{"compound": "SnCGeSi5", "space_group": "Pmm2", "method": "GFN1-xTB (tight binding)", "maximum zone-centre phonon frequency ω_max of the modelled cell [cm⁻¹]": 600.2, "energy relative to the composition-weighted average of Sn2GeSi5 and C2GeSi5 in their Pmm2 forms [meV/atom]": 151.5}
{"compound": "ScSrBaSbO6", "space_group": "Cm", "method": "HSE06", "maximum zone-centre phonon frequency ω_max of the modelled cell [cm⁻¹]": 789.0}
{"compound": "InHf3", "space_group": "Fmmm", "method": "r²SCAN", "maximum zone-centre phonon frequency ω_max of the modelled cell [cm⁻¹]": 163.9}
{"compound": "Bi2O2Se", "space_group": "Immm", "system": "at the lattice parameters of Bi2O2S", "method": "PET-OMAD-S (machine-learned potential)", "maximum zone-centre phonon frequency ω_max of the modelled cell [cm⁻¹]": 493.9}
{"compound": "SiGe", "space_group": "Imm2", "method": "GFN1-xTB (tight binding)", "maximum zone-centre phonon frequency ω_max of the modelled cell [cm⁻¹]": 405.2}
{"compound": "BiZnCaH", "space_group": "P3m1", "method": "PBEsol", "maximum zone-centre phonon frequency ω_max of the modelled cell [cm⁻¹]": 1349}
{"compound": "Co2LaSiGe", "space_group": "I4mm", "method": "SevenNet-l3i5 (machine-learned potential)", "maximum zone-centre phonon frequency ω_max of the modelled cell [cm⁻¹]": 332.6, "energy relative to the composition-weighted average of LaCo2Ge2 and LaCo2Si2 in their I4/mmm forms [meV/atom]": 4.396}
{"compound": "BiSrK", "space_group": "P4/nmm", "method": "SG4", "maximum zone-centre phonon frequency ω_max of the modelled cell [cm⁻¹]": 145.9}
{"compound": "SrO2", "space_group": "Pna21", "method": "PET-OMat-S (machine-learned potential)", "maximum zone-centre phonon frequency ω_max of the modelled cell [cm⁻¹]": 839.8}
{"compound": "Li2InAlSeS3", "space_group": "Cm", "method": "HSE06", "maximum zone-centre phonon frequency ω_max of the modelled cell [cm⁻¹]": 453.4, "energy relative to the composition-weighted average of Li2InAlSe4 and Li2InAlS4 in their I-42m forms [meV/atom]": 3.258}
{"compound": "YZr2Pt3", "space_group": "P4/mmm", "method": "PET-MAD-S 1.6 (machine-learned potential)", "maximum zone-centre phonon frequency ω_max of the modelled cell [cm⁻¹]": 186.2}
{"compound": "NiCrP", "space_group": "P-62m", "method": "SevenNet-l3i5 (machine-learned potential)", "maximum zone-centre phonon frequency ω_max of the modelled cell [cm⁻¹]": 406.5}